[DFT-PBE] KTiF5 (P63/mmc): crystal density = 1.29 g/cm^3, E_hull (compound itself excluded from the hull) = 3 meV atom⁻¹, atomization energy per atom = 5.00 eV/atom
[r2SCAN+rVV10] Be(OH)2 (P212121): crystal density = 2.00 g/cm^3, E_hull (compound itself excluded from the hull) = -8 meV atom⁻¹, atomization energy per atom = 4.71 eV/atom [measured: density = 1.924 g/cm³, cohesive energy = 517.98 kcal/mol (single crystal, atomization enthalpy at 298.15 K)]
[r2SCAN+rVV10] ThTiF8 (P4/nbm): crystal density = 5.02 g/cm^3, E_hull (compound itself excluded from the hull) = 63 meV atom⁻¹, atomization energy per atom = 5.82 eV/atom
[DFT-r2SCAN] VMn2Zn (Fm-3m): crystal density = 6.76 g/cm^3, E_hull (compound itself excluded from the hull) = -11 meV atom⁻¹, atomization energy per atom = 3.33 eV/atom, density of states at the Fermi energy = 0.52 per eV per atom
[r2SCAN+U] LiFe2F6 (P2): crystal density = 3.82 g/cm^3, E_hull (compound itself excluded from the hull) = 30 meV atom⁻¹
[r2SCAN+rVV10] MnBr2 (P-31m): crystal density = 4.69 g/cm^3, E_hull (compound itself excluded from the hull) = 44 meV atom⁻¹, atomization energy per atom = 3.32 eV/atom [measured: MnBr2 (P-3m1): density = 4.385 g/cm³ (298 K, specific gravity 25/4 C), cohesive energy = 3.09 eV per atom (heats of formation)]
[DFT-r2SCAN] KMn2P2 (I4/mmm): crystal density = 3.35 g/cm^3, atomization energy per atom = 3.49 eV/atom, density of states at the Fermi energy = 0.334 per eV per atom
[DFT-r2SCAN] Rb2AgNbS4 (I-4): crystal density = 3.46 g/cm^3, E_hull (compound itself excluded from the hull) = 65 meV atom⁻¹, atomization energy per atom = 3.97 eV/atom
[DFT-r2SCAN] Rb3OCl (R-3c): crystal density = 3.26 g/cm^3, E_hull (compound itself excluded from the hull) = 33 meV atom⁻¹, atomization energy per atom = 2.78 eV/atom
[DFT-r2SCAN] Pd2IrSb (F-43m): crystal density = 13.67 g/cm^3, atomization energy per atom = 4.59 eV/atom, density of states at the Fermi energy = 0.53 per eV per atom
[DFT-r2SCAN] Rb2UO4 (I4/mmm): crystal density = 5.92 g/cm^3, E_hull (compound itself excluded from the hull) = -90 meV atom⁻¹, atomization energy per atom = 5.46 eV/atom
[DFT-r2SCAN] CuHf2N3 (R-3m): crystal density = 9.94 g/cm^3, E_hull (compound itself excluded from the hull) = 34 meV atom⁻¹, atomization energy per atom = 6.59 eV/atom